DFT results

Within r²SCAN+rVV10, diamond(100)-(2×1), with one H on each dimer atom, after replacing 15.8 H per nm² by Br (1.01 nm² supercell) (remark: a rebuilt layer, which a real surface needn't reach; from a provisional projection) is found to have a Br-C ICOHP (avg.), added Br attached to 1 C of -6.67 eV and an ICOBI bond index of the Br–C bonds, averaged over added Br with C coordination number 1 of 0.93.